Computed values

When Al3GaAs4 (P-4m2) is calculated with LDA, the hole conductivity effective mass (directional harmonic mean) is 0.198 m₀.
When nitratine (NaNO3) (R-3c) is calculated with GGA-PBEsol (remark: doubtful), the hole conductivity effective mass (directional harmonic mean) is 6.757 m₀.
We ran r2SCAN+D3(BJ) on ZnMgO2 (P-6m2) (under biaxial strain of -1% in the (0001) plane) and found that its hole conductivity effective mass (directional harmonic mean) is 1.016 m₀.
We ran WC on β-SiC (ε_[110] = +1%, uniaxial) and found that its hole conductivity effective mass (directional harmonic mean) is 0.493 m₀. Experimentally, unstrained SiC (3C, F-43m) has a hole mass of 0.45 m_e.
When antifluorite Na2Se (under 0.5 GPa) is calculated with mBJ (remark: doubtful), the hole conductivity effective mass (directional harmonic mean) is 1.473 m₀.
We ran r²SCAN on K3Sb (P63/mmc) (remark: doubtful) and found that its hole conductivity effective mass (directional harmonic mean) is 1.500 m₀.
We ran AM05 on HP3-SiS2 (same cell size and shape as GeS2) and found that its hole conductivity effective mass (directional harmonic mean) is 1.219 m₀.
When Al3AsSb2 (P3m1) (ε_[0001] = -3%, uniaxial) is calculated with LAK, the hole conductivity effective mass (directional harmonic mean) is 0.245 m₀, the total energy per atom referenced to zero strain is 9.216 meV atom⁻¹ and the applied uniaxial stress (σ > 0 for tension) is -3.435 GPa.